First-principles data

| formula | case | theory | remark | result |
|---|---|---|---|---|
| a-Si3N4 surface bearing 4.3 NH2 groups and 4.3 NH groups per nm² | reaction NH2* + imidazole → N2C3H3* + NH3, in-plane cell area 1.16 nm², pressure of the gas 10 Pa | transition-state theory on HSE06-D3(BJ)//r2SCAN+rVV10 | r2SCAN+rVV10 missed its lab check on sticking probabilities; its edge-sharing tetrahedra may be unusually reactive; one patch of a glass that a learned potential made; other bonds change too; the slab has a lower form; with estimated vibrations | Arrhenius activation energy of the reaction from the adsorbed state (250 °C) 1.73 eV; log10 of the rate constant of the reaction from the adsorbed state in s⁻¹ (250 °C) -4.3; log10 of the reverse rate constant in s⁻¹ (250 °C) -0.1; log10 of the reaction probability per collision (250 °C) -12.6 |
| methylated amorphous SiO2 (a model of SiOCH), with 2.8 Si-CH3 and 1.4 OH per nm² | reaction O-H* + Ru(acac)2(CO)2 → O-Ru(acac)(CO)2* + Hacac (Ru(acac)2(CO)2 = bis(acetylacetonato)dicarbonylruthenium) at a full inhibitor layer of (dimethylamino)trimethylsilane (bound by SiMe3(NMe2) + H* → SiC3H9* + C2H7N; 0.7 per nm²), 1.45 nm² cell, gas at 10 Pa | transition-state theory on HSE06-D3(BJ)//r2SCAN+rVV10 | not checked against measurements; from a constrained structure, not a true saddle; one patch of a glass that a learned potential made; the slab may have a lower form; the top may be a constrained point on the way into the layer; with estimated vibrations | Arrhenius activation energy of the reaction from the adsorbed state (250 °C) 2.24 eV; log10 of the rate constant of the reaction from the adsorbed state in s⁻¹ (250 °C) -9.9; log10 of the reverse rate constant in s⁻¹ (250 °C) 3.8; log10 of the reaction probability per collision (250 °C) -19.2 |
| clean Mo(110) surface | reaction EtI → I* + C2H5* (EtI = iodoethane), in-plane cell area 1.12 nm², pressure of the gas 10 Pa | transition-state theory on rev-vdW-DF2//r2SCAN+rVV10 | this method missed its lab check on sticking probabilities; a lower path may exist; with estimated vibrations | Arrhenius activation energy of the reaction from the adsorbed state (250 °C) 0.05 eV; log10 of the rate constant of the reaction from the adsorbed state in s⁻¹ (250 °C) 11.4; log10 of the reverse rate constant in s⁻¹ (250 °C) -6.9; log10 of the reaction probability per collision (250 °C) 0.0 |
| amorphous HfO2 surface with an OH density of 6.7 nm⁻² | reaction C3H9OSi* + H2O → C3H10OSi + OH* at a full inhibitor layer of (dimethylamino)trimethylsilane (bound by SiMe3(NMe2) + H* → SiC3H9* + C2H7N; 2.5 per nm²), in-plane cell area 1.19 nm², pressure of the gas 10 Pa | transition-state theory on optB88-vdW//r2SCAN+rVV10 | r2SCAN+rVV10 missed its lab check on layers' densities and losses; one patch of a glass that a learned potential made | Arrhenius activation energy of the reaction from the adsorbed state (250 °C) 0.96 eV; log10 of the rate constant of the reaction from the adsorbed state in s⁻¹ (250 °C) 3.2; log10 of the reverse rate constant in s⁻¹ (250 °C) 9.4; Arrhenius activation energy of desorption of the gaseous product (250 °C) 0.64 eV; log10 of the rate constant of desorption of the gaseous product in s⁻¹ (250 °C) 11.0; log10 of the reaction probability per collision (250 °C) -5.2 |
| amorphous Ta2O5 with 4.7 OH per nm² | reaction O-H* + Ru(EtCp)2 → O-Ru(EtCp)* + EtCpH (Ru(EtCp)2 = bis(ethylcyclopentadienyl)ruthenium) at a full inhibitor layer of (dimethylamino)trimethylsilane (bound by SiMe3(NMe2) + H* → SiC3H9* + C2H7N; 3.9 per nm²), less one molecule per cell,, 1.27 nm² cell, gas at 10 Pa | transition-state theory on r2SCAN+rVV10 | not checked against measurements; crowded by its periodic images; one patch of a glass that a learned potential made; the slab has a lower form; with estimated vibrations | Arrhenius activation energy of the reaction from the adsorbed state (250 °C) 2.54 eV; log10 of the prefactor of the reaction from the adsorbed state in s⁻¹ (250 °C) 12.0; log10 of the rate constant of the reaction from the adsorbed state in s⁻¹ (250 °C) -12.4 |
| amorphous Al2O3 surface with an OH density of 7.2 nm⁻² | reaction O-H* + GaCl3 → O-GaCl2* + HCl at a full inhibitor layer of (dimethylamino)trimethylsilane (bound by SiMe3(NMe2) + H* → SiC3H9* + C2H7N; 2.7 per nm²), less one molecule per cell,, in-plane cell area 1.11 nm², pressure of the gas 10 Pa | transition-state theory on r2SCAN+rVV10 | not checked against measurements; from a constrained structure, not a true saddle; one patch of a glass that a learned potential made; the slab has a lower form; the true top may be higher; with estimated vibrations | Arrhenius activation energy of the reaction from the adsorbed state (250 °C) 1.23 eV; log10 of the prefactor of the reaction from the adsorbed state in s⁻¹ (250 °C) 13.1; log10 of the rate constant of the reaction from the adsorbed state in s⁻¹ (250 °C) 1.2; log10 of the reaction probability per collision (250 °C) 0.0 |
| bare TiN(100) | reaction MoO2Cl2 → MoO2Cl2* (between the inhibitors) at a full inhibitor layer of pivalic acid (bound by tBuCOOH → C5H9O2* + ½ H2; 3.9 per nm²), less one molecule per cell,, 1.78 nm² cell, gas at 10 Pa | transition-state theory on rev-vdW-DF2//r2SCAN+rVV10 | not checked against measurements; from a constrained structure, not a true saddle; the adsorbed precursor is ionized, so this holds only at about one per cell; the top may be a constrained point on the way into the layer; with estimated vibrations | Arrhenius activation energy of the reaction from the adsorbed state (400 °C) 0.55 eV; log10 of the rate constant of the reaction from the adsorbed state in s⁻¹ (400 °C) 6.8 |
| clean Ru(0001) surface | reaction Hf(NMe2)4 → C8H23HfN4* + H* (by C-H scission; Hf(NMe2)4 = tetrakis(dimethylamido)hafnium) at a full inhibitor layer of iodoethane (bound by EtI → C2H4* + I* + ½ H2; 2.5 per nm²), less one molecule per cell,, in-plane cell area 1.57 nm², pressure of the gas 10 Pa | transition-state theory on optB88-vdW//r2SCAN+rVV10 | not checked against measurements; the inhibitors move aside, over an unknown barrier; with estimated vibrations | Arrhenius activation energy of the reaction from the adsorbed state (250 °C) 0.24 eV; log10 of the rate constant of the reaction from the adsorbed state in s⁻¹ (250 °C) 10.8; log10 of the reaction probability per collision (250 °C) -4.1 |
| Si(100)-(2×1), with one H on each dimer atom | reaction Si-H* + Ru(EtCp)(dmpd) → Si-Ru(EtCp)* + Hdmpd (Ru(EtCp)(dmpd) = (2,4-dimethylpentadienyl)(ethylcyclopentadienyl)ruthenium), 1.18 nm² cell, gas at 10 Pa | transition-state theory on rev-vdW-DF2//r2SCAN+rVV10 | this method missed its lab check on sticking probabilities; crowded by its periodic images | Arrhenius activation energy of the reaction from the adsorbed state (250 °C) 1.49 eV; log10 of the rate constant of the reaction from the adsorbed state in s⁻¹ (250 °C) -1.0; log10 of the reverse rate constant in s⁻¹ (250 °C) 1.2; log10 of the reaction probability per collision (250 °C) -13.8 |
| clean Cu(111) surface | reaction BuCHCH2 → C6H11* + H* (by C-H scission; BuCHCH2 = 1-hexene), in-plane cell area 0.88 nm², pressure of the gas 10 Pa | transition-state theory on rev-vdW-DF2//r2SCAN+rVV10 | this method missed its lab check on sticking probabilities | Arrhenius activation energy of the reaction from the adsorbed state (250 °C) 0.82 eV; log10 of the rate constant of the reaction from the adsorbed state in s⁻¹ (250 °C) 4.8; log10 of the reverse rate constant in s⁻¹ (250 °C) 7.8; log10 of the reaction probability per collision (250 °C) -6.9 |
| amorphous WO3 with 4.1 OH/nm² (model of the native oxide on W) | reaction OH* + AcOH → OAc* + H2O (AcOH = acetic acid), in-plane cell area 1.46 nm², pressure of the gas 10 Pa | transition-state theory on HSE06-D3(BJ)//r2SCAN+rVV10 | r2SCAN+rVV10 missed its lab check on sticking probabilities; from a constrained structure, not a true saddle; one patch of a glass that a learned potential made; with estimated vibrations | Arrhenius activation energy of the reaction from the adsorbed state (250 °C) 1.09 eV; log10 of the rate constant of the reaction from the adsorbed state in s⁻¹ (250 °C) 3.5; log10 of the reaction probability per collision (250 °C) -5.6 |
| clean W(110) surface | reaction C7H5O* + H2O → benzaldehyde + OH* at a full inhibitor layer of benzaldehyde (bound by benzaldehyde → C7H5O* + ½ H2; 2.0 per nm²), in-plane cell area 1.48 nm², pressure of the gas 10 Pa | transition-state theory on r2SCAN+rVV10 | this method missed its lab check on layers' densities and losses; includes a rearrangement of the surface | Arrhenius activation energy of the reaction from the adsorbed state (250 °C) 0.38 eV; log10 of the prefactor of the reaction from the adsorbed state in s⁻¹ (250 °C) 12.8; log10 of the rate constant of the reaction from the adsorbed state in s⁻¹ (250 °C) 9.2 |
| amorphous TiO2 surface with an OH density of 4.1 nm⁻² | reaction O-H* + HfCl4 → O-HfCl3* + HCl at a full inhibitor layer of acetylacetone (enol) (bound by Hacac + OH* → C5H7O2* + H2O; 2.0 per nm²), in-plane cell area 1.46 nm², pressure of the gas 10 Pa | transition-state theory on HSE06-D3(BJ)//r2SCAN+rVV10 | not checked against measurements; one patch of a glass that a learned potential made; with estimated vibrations | Arrhenius activation energy of the reaction from the adsorbed state (250 °C) 0.73 eV; log10 of the rate constant of the reaction from the adsorbed state in s⁻¹ (250 °C) 6.1; log10 of the reverse rate constant in s⁻¹ (250 °C) 8.8; Arrhenius activation energy of desorption of the gaseous product (250 °C) 0.45 eV; log10 of the rate constant of desorption of the gaseous product in s⁻¹ (250 °C) 11.5; log10 of the reaction probability per collision (250 °C) 0.0 |
| Cu2O(100) with 5.6 bridging OH per nm² (a model of copper's native oxide) | reaction O-H* + HfCp(OMe)3 → O-Hf(C5H5)(OMe)2* + MeOH (HfCp(OMe)3 = (cyclopentadienyl)trimethoxohafnium), 1.43 nm² cell, gas at 10 Pa | transition-state theory on optB88-vdW//r2SCAN+rVV10 | r2SCAN+rVV10 missed its lab check on sticking probabilities | Arrhenius activation energy of the reaction from the adsorbed state (250 °C) 0.12 eV; log10 of the rate constant of the reaction from the adsorbed state in s⁻¹ (250 °C) 12.3; log10 of the reverse rate constant in s⁻¹ (250 °C) 9.3; log10 of the reaction probability per collision (250 °C) 0.0 |
| bare C54-TiSi2(001) | reaction Hf(NMe2)4 → C8H23HfN4* + H* (by C-H scission; Hf(NMe2)4 = tetrakis(dimethylamido)hafnium) at a full inhibitor layer of butanal (bound by butanal → C4H7O* + H*; 3.8 per nm²), 1.57 nm² cell, gas at 10 Pa | transition-state theory on r2SCAN+rVV10 | not checked against measurements; an unconfirmed saddle; the inhibitors move aside, over an unknown barrier; the slab has a lower form; with estimated vibrations | Arrhenius activation energy of the reaction from the adsorbed state (250 °C) 1.02 eV; log10 of the prefactor of the reaction from the adsorbed state in s⁻¹ (250 °C) 8.1; log10 of the rate constant of the reaction from the adsorbed state in s⁻¹ (250 °C) -1.7; log10 of the reaction probability per collision (250 °C) -12.4 |